According to r2SCAN, the O-doped Σ11(332)[1-10] symmetric tilt grain boundary in bcc Mo (interstitial, 1.07 solute atoms per nm²) has a minimum O–Mo separation of 2.02 angstrom, a net atomic charge of the O solute from Bader analysis of -1.24 e and a grain boundary expansion relative to the clean boundary, measured along the boundary normal of 0.06 angstrom.